Simulation summary

interface between HfGe2 and BeTe(001) / r2SCAN / interface energy E_int: 0.364 J m⁻²
orthorhombic NiGe(001) covered by fcc Pt(100) / r2SCAN+rVV10 / interfacial work of separation: 4.04 J m⁻² / shortest interatomic distance across the interface: 2.36 Å / contact potential difference Φ(Pt) − Φ(NiGe): 1.26 eV
tetragonal CuGaS2(101) covered by cubic SiGe(110) / r2SCAN+rVV10 / interfacial work of separation: 1.27 J m⁻² / shortest interatomic distance across the interface: 2.24 Å / interface dipole: 0.147 eV
hexagonal TaB2(0001) covered by hexagonal Hf(0001), fit 4 / r2SCAN+rVV10 / interfacial work of separation: 7.05 J m⁻² / shortest interatomic distance across the interface: 2.41 Å / contact potential difference Φ(Hf) − Φ(TaB2): -1.60 eV